DFT results

| compound | symmetry | theory | remark | volume [Å3/atom] |
|---|---|---|---|---|
| ordered Cs0.5Rb0.5CuF3 | I422 | GGA-PBEsol | - | 15.2 |
| Cs2CaMn2Te4 | C2/m | PET-OMat-S (machine-learned potential) | not the ground state | 38.0 |